According to r2SCAN, In on Hf's site next to Ti on Hf's site in monoclinic HfO2 [P21/c] (in its lowest form at each charge) (remark: the pair may not be bound; the supercell may bias an open shell's anisotropy; not checked against measurements) has a biaxial strain coefficient of the formation energy ((001) plane, tensile strain positive) in charge state -2, Fermi energy at the valence-band maximum of -60 meV/% and a linear coefficient of E_f(ε) for uniaxial stress in the [100] direction, ε > 0 in tension, charge state -2, εF at the VBM of -89 meV/%.

According to DD-r2SCAN, the C_{O}–Sn_{Si} pair in alpha-quartz silicon(IV) oxide (lowest formation energy configuration for each q) (remark: the supercell may bias an open shell's anisotropy; not checked against measurements) has a biaxial strain coefficient of the formation energy ((001) plane, tensile strain positive) in charge state -1, Fermi energy at the valence-band maximum of -111 meV/%, a rate of change of the formation energy with uniaxial-stress tensile strain along [100], q = -1, Fermi energy at the valence band edge, lowest value over orientations of -86 meV/% and an upper limit over orientations of the formation energy vs. tensile strain slope, uniaxial stress along [100], charge -1, Fermi energy at the valence band edge of -14 meV/%.

At the DD-r2SCAN level, the Mg_{Hf}–W_{Hf} pair in ordered Hf0.5Zr0.5O2 [Pc] (alloy with ordered site occupancies, energetically preferred defect structure taken separately for each charge) (remark: the supercell may bias an open shell's anisotropy; not checked against measurements) shows a biaxial strain coefficient of the formation energy ((001) plane, tensile strain positive) in charge state -1, Fermi energy at the valence-band maximum of 65 meV/% and a linear coefficient of E_f(ε) for uniaxial stress in the [100] direction, ε > 0 in tension, charge state -1, εF at the VBM of 34 meV/%.

At the r2SCAN level, the Al_{Zr}–N_{O} pair in monoclinic zirconium(IV) oxide [P21/c] (lowest formation energy configuration for each q) (remark: the supercell may bias an open shell's anisotropy; not checked against measurements) shows a biaxial strain coefficient of the formation energy ((001) plane, tensile strain positive) in charge state +3, Fermi energy at the valence-band maximum of -44 meV/% and a linear coefficient of E_f(ε) for uniaxial stress in the [100] direction, ε > 0 in tension, charge state +3, εF at the VBM of 27 meV/%.

According to DD-r2SCAN, the Mg_{Sc}–N_{O} pair in cubic scandium sesquioxide (lowest formation energy configuration for each q) (remark: the supercell may bias an open shell's anisotropy; not checked against measurements) has a (dE_f/dε_∥)_min over orientations, (001) biaxial strain, tension positive, q = +1, EF = E_VBM of -60 meV/%, a largest (most positive) strain derivative of the formation energy among defect orientations, (001) biaxial tension, charge state +1, Fermi level at the valence band maximum of 71 meV/%, a rate of change of the formation energy with uniaxial-stress tensile strain along [110], q = +1, Fermi energy at the valence band edge, lowest value over orientations of -34 meV/% and an upper limit over orientations of the formation energy vs. tensile strain slope, uniaxial stress along [110], charge +1, Fermi energy at the valence band edge of 84 meV/%.

At the DD-r2SCAN level, the Mg_{In}–Mo_{In} pair in c-diindium trioxide (lowest formation energy configuration for each q) (remark: the supercell may bias an open shell's anisotropy; not checked against measurements) shows a (dE_f/dε_∥)_min over orientations, (001) biaxial strain, tension positive, q = +1, EF = E_VBM of 58 meV/%, a largest (most positive) strain derivative of the formation energy among defect orientations, (001) biaxial tension, charge state +1, Fermi level at the valence band maximum of 108 meV/%, a rate of change of the formation energy with uniaxial-stress tensile strain along [110], q = +1, Fermi energy at the valence band edge, lowest value over orientations of 8 meV/% and an upper limit over orientations of the formation energy vs. tensile strain slope, uniaxial stress along [110], charge +1, Fermi energy at the valence band edge of 39 meV/%.

According to HSE06, the B_{Si}–N_{O} pair in hafnon (hafnium(IV) silicate) (lowest formation energy configuration for each q) (remark: the supercell may bias an open shell's anisotropy; not checked against measurements) has a biaxial strain coefficient of the formation energy ((001) plane, tensile strain positive) in charge state -1, Fermi energy at the valence-band maximum of 42 meV/%, a rate of change of the formation energy with uniaxial-stress tensile strain along [100], q = -1, Fermi energy at the valence band edge, lowest value over orientations of -2 meV/% and an upper limit over orientations of the formation energy vs. tensile strain slope, uniaxial stress along [100], charge -1, Fermi energy at the valence band edge of 43 meV/%.

According to HSE06, the Zr_{Y}–O_{i} pair in C-type yttrium sesquioxide (lowest formation energy configuration for each q) (remark: the supercell may bias an open shell's anisotropy; unreliable, as a carrier is only weakly bound; not checked against measurements) has a (dE_f/dε_∥)_min over orientations, (001) biaxial strain, tension positive, q = -2, EF = E_VBM of -50 meV/%, a largest (most positive) strain derivative of the formation energy among defect orientations, (001) biaxial tension, charge state -2, Fermi level at the valence band maximum of -39 meV/%, a rate of change of the formation energy with uniaxial-stress tensile strain along [110], q = -2, Fermi energy at the valence band edge, lowest value over orientations of -44 meV/% and an upper limit over orientations of the formation energy vs. tensile strain slope, uniaxial stress along [110], charge -2, Fermi energy at the valence band edge of 12 meV/%.

According to HSE06, the Y_{Al}–Zn_{Al} pair in corundum (aluminum(III) oxide) (lowest formation energy configuration for each q) (remark: the supercell may bias an open shell's anisotropy; not checked against measurements) has a biaxial strain coefficient of the formation energy ((001) plane, tensile strain positive) in charge state +1, Fermi energy at the valence-band maximum of -514 meV/%, a rate of change of the formation energy with uniaxial-stress tensile strain along [100], q = +1, Fermi energy at the valence band edge, lowest value over orientations of -216 meV/% and an upper limit over orientations of the formation energy vs. tensile strain slope, uniaxial stress along [100], charge +1, Fermi energy at the valence band edge of -147 meV/%.

According to HSE06, C on O's site next to Zn on Ga's site in beta-Ga2O3 [C2/m] (in its lowest form at each charge) (remark: the supercell may bias an open shell's anisotropy; not checked against measurements) has a slope of the defect formation energy versus biaxial strain in the (001) plane (tensile positive) for charge state 0 of -217 meV/% and a strain coefficient of the formation energy for uniaxial stress along [100], tension positive, charge state q = 0 of -114 meV/%.

According to r2SCAN, the Al_{Ge}–P_{Ge} pair in alpha-quartz germanium(IV) oxide (lowest formation energy configuration for each q) (remark: the supercell may bias an open shell's anisotropy; not checked against measurements) has a biaxial strain coefficient of the formation energy ((001) plane, tensile strain positive) in charge state +1, Fermi energy at the valence-band maximum of 20 meV/%, a rate of change of the formation energy with uniaxial-stress tensile strain along [100], q = +1, Fermi energy at the valence band edge, lowest value over orientations of -5 meV/% and an upper limit over orientations of the formation energy vs. tensile strain slope, uniaxial stress along [100], charge +1, Fermi energy at the valence band edge of 19 meV/%.

At the r2SCAN level, Ga on Mg's site next to a vacancy of O in MgO [Fm-3m] (in its lowest form at each charge) (remark: the supercell may bias an open shell's anisotropy; not checked against measurements) shows a lower bound over defect orientations of the formation energy change per unit tensile biaxial strain in the (001) plane, defect charge 0 of -136 meV/%, a max. slope of formation energy vs. (001) biaxial tensile strain across orientational variants of the defect, charge 0 of -82 meV/%, a strain derivative of the defect formation energy for uniaxial stress along [110] (tensile strain positive), charge state 0, minimum over defect orientations of -65 meV/% and a dE_f/dε for uniaxial stress ∥ [110] (ε > 0 in tension, q = 0, max. over orientations) of -39 meV/%.

At the HSE06 level, the Hf_{La}–O_{i} pair in hexagonal lanthanum sesquioxide [P-3m1] (lowest formation energy configuration for each q) (remark: the supercell may bias an open shell's anisotropy; not checked against measurements) shows a biaxial strain coefficient of the formation energy ((001) plane, tensile strain positive) in charge state +2, Fermi energy at the valence-band maximum of 34 meV/%, a rate of change of the formation energy with uniaxial-stress tensile strain along [100], q = +2, Fermi energy at the valence band edge, lowest value over orientations of -22 meV/% and an upper limit over orientations of the formation energy vs. tensile strain slope, uniaxial stress along [100], charge +2, Fermi energy at the valence band edge of 59 meV/%.

According to HSE06, the Ca_{La}–F_{O} pair in rhombohedral lanthanum aluminium oxide [R-3c] (lowest formation energy configuration for each q) (remark: rough, as the host's stress is far from linear; the supercell may bias an open shell's anisotropy; depends on the cell's size; not checked against measurements) has a biaxial strain coefficient of the formation energy ((001) plane, tensile strain positive) in charge state +1, Fermi energy at the valence-band maximum of 241 meV/%, a rate of change of the formation energy with uniaxial-stress tensile strain along [100], q = +1, Fermi energy at the valence band edge, lowest value over orientations of 18 meV/% and an upper limit over orientations of the formation energy vs. tensile strain slope, uniaxial stress along [100], charge +1, Fermi energy at the valence band edge of 118 meV/%.

According to DD-r2SCAN, the Ni_{Sn} defect in rutile tin(IV) oxide [P42/mnm] (lowest formation energy configuration for each q) (remark: the supercell may bias an open shell's anisotropy; not checked against measurements) has a biaxial strain coefficient of the formation energy ((001) plane, tensile strain positive) in charge state -2, Fermi energy at the valence-band maximum of -43 meV/% and a linear coefficient of E_f(ε) for uniaxial stress in the [100] direction, ε > 0 in tension, charge state -2, εF at the VBM of -9 meV/%.

At the HSE06 level, La on Zr's site next to a vacancy of O in ZrSiO4 [I41/amd] (in its lowest form at each charge) (remark: the supercell may bias an open shell's anisotropy; not checked against measurements) shows a biaxial strain coefficient of the formation energy ((001) plane, tensile strain positive) in charge state -2, Fermi energy at the valence-band maximum of -192 meV/%, a rate of change of the formation energy with uniaxial-stress tensile strain along [100], q = -2, Fermi energy at the valence band edge, lowest value over orientations of -132 meV/% and an upper limit over orientations of the formation energy vs. tensile strain slope, uniaxial stress along [100], charge -2, Fermi energy at the valence band edge of -52 meV/%.

According to r2SCAN, the Mg_{Si}–P_{Si} pair in β-trisilicon tetranitride [P63/m] (lowest formation energy configuration for each q) (remark: the supercell may bias an open shell's anisotropy; not checked against measurements) has a slope of the defect formation energy versus biaxial strain in the (001) plane (tensile positive) for charge state 0 of -160 meV/%, a strain derivative of the defect formation energy for uniaxial stress along [100] (tensile strain positive), charge state 0, minimum over defect orientations of -76 meV/% and a dE_f/dε for uniaxial stress ∥ [100] (ε > 0 in tension, q = 0, max. over orientations) of -15 meV/%.

According to HSE06, the Al_{Si}–V_{N} pair in disilicon dinitride oxide (Si2N2O) [Cmc21] (lowest formation energy configuration for each q) (remark: the supercell may bias an open shell's anisotropy; not checked against measurements) has a biaxial strain coefficient of the formation energy ((001) plane, tensile strain positive) in charge state -1, Fermi energy at the valence-band maximum of -11 meV/% and a linear coefficient of E_f(ε) for uniaxial stress in the [100] direction, ε > 0 in tension, charge state -1, εF at the VBM of -53 meV/%.